{"compound": "stannite Cu2HgSnS4", "system": "Ni dopant on a Hg site (NiHg), 1 in 4", "method": "TM", "remark": "doubtful: the moment doesn't fit the electron count, so bands are partly filled on this k-mesh", "net spin moment of the cell [μB]": 1.577, "largest spin moment on one atom [μB]": 0.970}
{"compound": "kusachiite (Bi2CuO4)", "system": "Si dopant on a Cu site (SiCu), 1 in 4", "method": "DFT-r2SCAN", "remark": "not the ground state", "net spin moment of the cell [μB]": 1, "largest spin moment on one atom [μB]": 0.511}
{"compound": "CaCu3Sn4O12", "space_group": "Im-3", "system": "neutral vacancy on the O sublattice (VO), 40-atom cell", "method": "DFT-r2SCAN", "net spin moment of the cell [μB]": 6, "largest spin moment on one atom [μB]": 0.674}
{"compound": "BaV2O6", "space_group": "C222", "system": "Ti dopant on a vanadium site (Ti(V)) (site 1 of 2), 1 in 6", "method": "DFT-PBEsol", "net spin moment of the cell [μB]": 1, "largest spin moment on one atom [μB]": 0.388}
{"compound": "wolframite-type GaTaO4", "system": "Lu dopant on a Ta site (LuTa), 1 in 8", "method": "optB88-vdW", "net spin moment of the cell [μB]": 2, "largest spin moment on one atom [μB]": 0.464}
{"compound": "alpha-quartz SiO2", "space_group": "P3221", "system": "Na dopant on a Si site (NaSi), 1 in 9", "method": "TASK", "net spin moment of the cell [μB]": 0.999, "largest spin moment on one atom [μB]": 0.430}
{"compound": "Rb2MnSe2", "space_group": "Ibam", "system": "K substituting for Rb, 1 in 12", "method": "DFT-PBEsol", "remark": "not the ground state", "net spin moment of the cell [μB]": 30, "largest spin moment on one atom [μB]": 4.233}
{"compound": "Cd3ZnSeTe3", "space_group": "Pmm2", "system": "Ga dopant on a Cd site (GaCd) (next to 1 Se and 3 Te), 1 in 12", "method": "DFT-PBEsol", "remark": "doubtful", "net spin moment of the cell [μB]": 0.239, "largest spin moment on one atom [μB]": 0.046}
{"compound": "Ba2CdPoO6", "space_group": "Fm-3m", "system": "N dopant on an O site (NO), 1 in 24", "method": "DFT (LDA)", "net spin moment of the cell [μB]": 1.074, "largest spin moment on one atom [μB]": 0.556}
{"compound": "Ga2Al5N7", "space_group": "C2/m", "system": "C dopant on a N site (CN) (next to 4 Al and 2 Ga), 1 in 21", "method": "DFT (LDA)", "remark": "doubtful: the moment doesn't fit the electron count, so bands are partly filled on this k-mesh", "net spin moment of the cell [μB]": 0.893, "largest spin moment on one atom [μB]": 0.320}
{"compound": "YUO4", "space_group": "I41/amd", "system": "neutral interstitial Li (Li(i)), 24-atom cell", "method": "LDA+U", "net spin moment of the cell [μB]": 5, "largest spin moment on one atom [μB]": 1.541}
{"compound": "c-Zr3N4", "system": "Rh dopant on a Zr site (RhZr), 16.7% Rh", "method": "optB86b-vdW", "remark": "doubtful: the moment doesn't fit the electron count, so bands are partly filled on this k-mesh", "net spin moment of the cell [μB]": 0.604, "largest spin moment on one atom [μB]": 0.287}
{"compound": "Mn6FeGaN2", "space_group": "Fm-3m", "system": "neutral vacancy on the Ga sublattice (VGa), 40-atom cell", "method": "HSE12", "net spin moment of the cell [μB]": 102.6, "largest spin moment on one atom [μB]": 3.620}
{"compound": "AsOF", "space_group": "P21/c", "system": "Ge dopant on an As site (GeAs), 1 in 8", "method": "DFT (LDA)", "net spin moment of the cell [μB]": 1, "largest spin moment on one atom [μB]": 0.340}
{"compound": "tetragonal SrTiO3", "space_group": "I4/mcm", "system": "Gd substituting for Sr, 1 in 8", "method": "DFT-HSE06", "remark": "doubtful", "net spin moment of the cell [μB]": 6.5, "largest spin moment on one atom [μB]": 6.850}
{"compound": "SrNi2V2O8", "space_group": "R-3", "system": "S dopant on an O site (S(O)) (4-fold site), 1 in 32", "method": "DFT-PBEsol", "net spin moment of the cell [μB]": 0.000, "largest spin moment on one atom [μB]": 1.377}